| compound | symmetry | method | result |
|---|---|---|---|
| La3ON2 | P-3m1, no. 164 | DFT (r2SCAN) | 2p orbital population per O atom (occupied states) 4.8; centre of gravity of the occupied O 2p states with respect to the Fermi energy -4.77 eV |
| TlCuPO4 | C2/c | r2SCAN+U | 3p orbital population per P atom (occupied states) 1.1; occupied P 3p band center relative to the valence band maximum -5.46 eV; 2p orbital population per O atom (occupied states) 5.0; occupied O 2p band center relative to the valence band maximum -3.33 eV |
| C13H13NO5 | Pc, no. 7 | r2SCAN+rVV10 | 2p orbital population per N atom (occupied states) 2.9; occupied N 2p band center relative to the valence band maximum -6.21 eV |
| CeMnGe | P4/nmm, no. 129 | DFT (r2SCAN) | 4s orbital population per Ge atom (occupied states) 1.4; centre of gravity of the occupied Ge 4s states with respect to the Fermi energy -8.93 eV; 4p orbital population per Ge atom (occupied states) 3.3; centre of gravity of the occupied Ge 4p states with respect to the Fermi energy -2.67 eV |